Compound  Space group  Method  Remark  E_form [eV atom⁻¹]
MnSnCl₆  P312, No. 149  PBEsol  not the ground state  -0.96
CuV3O8  C2/m  LDA  doubtful: it includes the strain energy of another functional's geometry  -2.28
Y2ScIrIn3Sn2  Amm2  vdW-DF  doubtful: it includes the strain energy of another functional's geometry  -0.49
HfPtCuIn  F4̄3m, No. 216  r²SCAN  -  -0.63
RbAuF₆  R3̄m, No. 166  PBEsol  doubtful: two programs disagree under PBEsol  -1.55
Mg4MnPd5  P4/mmm  SevenNet-l3i5 (machine-learned potential)  not the ground state  -0.65
ordered HgS₀.₁₂₅Se₀.₈₇₅  P3m1, No. 156  SevenNet-0 (machine-learned potential)  -  -0.20
Cr3Hf2Ta3C8  P2/m  r²SCAN  doubtful  -0.54
Ba₂MgZnAs₄  I4̄m2, No. 119  rVV10  doubtful: it includes the strain energy of another functional's geometry  -0.76
TiTaGe  I4/mmm, No. 139  PBEsol  -  -0.51
Ti3Ni5  Cmmm  MACE-MPA-0 (machine-learned potential)  doubtful: it relaxed to a cell whose proportions differ from the given one's by over 8%  -0.38
Sc₂Hf₂CoIrCu₂  P4̄m2, No. 115  PBEsol  -  -0.46